Calculations on Mg3PAs (Pmm2) with LDA yield an average electron effective mass of 0.15 m_0.
Calculations on 3R-molybdenum disulphide (R3m, #160) with GW (G₀W₀@PBE) yield a calculated VBM–CBM gap of 1.21 eV.
Calculations on Ca2CuGe (Amm2, #38) with PET-OMat-S (machine-learned potential) yield a formation energy of -0.39 eV per atom.
With LDA, we obtain for Cd2ZnS3 (P3m1, #156) (using the Cd2ZnSe3 cell parameters) a calculated VBM–CBM gap of 0.58 eV.
With PBE, we obtain for a free-standing 2D crystal of lead(II) oxide an electron affinity of 2.06 eV.
Calculations on cadmium carbonate (R-3c, #167) (using the MgCO3 cell parameters) with RPBE yield a lowest zone-center optical phonon frequency (negative if imaginary) of -127.8 cm^-1.
With PBEsol, we obtain for TaVN (P4/nmm, #129) a K0 of 302 GPa.
With PET-OMAD-S (machine-learned potential), we obtain for Hf2VC3 (C2/m, #12) (under uniaxial strain of +1% in the [010] direction) a volume of 11.1 Å³/atom.
With PBEsol, we obtain for Chevrel phase Mo6InS8 (-2.25% biaxial (0001) strain at constant perpendicular cell length) an average distance from each atom to its closest neighbor of 2.393 angstrom, a minimum distance from In to its nearest neighbors of 2.574 angstrom and a maximum distance from In to its first-shell neighbors of 2.574 angstrom.
Calculations on ZrTi2O6 (C222, #21) with PBE yield a volumetric mass density of 2.387 g/cm3, an average distance from each atom to its closest neighbor of 1.837 angstrom, a cell length a of 5.819 angstrom, a length of lattice vector b of 10.41 angstrom, a unit-cell parameter c of 6.500 angstrom and a Ti-site bond length averaged over the 4 nearest neighbours of 1.822 angstrom. When ZrTi2O6 (srilankite, Pbcn) is measured, the density is 4.77 g/cm³.
Calculations on Ba2SrTi3O9 (Cmmm, #65) (under uniaxial strain of +0.8% in the [100] direction) with r2SCAN (remark: doubtful: the result may have an error that comes from the set-up or the analysis) yield an average electron effective mass of 0.64 m_0.
Calculations on Ti2FeSeS2 (C2, #5) with PET-OMat-S (machine-learned potential) yield a volume of 15.6 Å³/atom.
With PBE, we obtain for ordered Ru2Ge0.5Si0.5 (P-6m2, #187) a volume of 13.8 Å³/atom.
Calculations on K3NaS2O8 (P-3m1, #164) (+1.2% isotropic strain within the (10-10) plane) with PBEsol yield an average electron effective mass of 0.51 m_0.
Calculations on SrCaRu2O6 (I-42m, #121) (under uniaxial strain of -1% in the [100] direction) with LDA yield an average DOS within approximately ±0.2 eV of the Fermi level of 0.863 states/eV per atom, a total energy per atom referenced to zero strain of 0.632 meV atom⁻¹ and a uniaxial tensile stress (negative in compression) of -1.358 GPa.
Calculations on SnPbGe2Se4 (Pm, #6) (+2.25% isotropic strain within the (001) plane) with GW (G₀W₀@PBE) yield a calculated direct gap Eg,dir of 1.071 eV.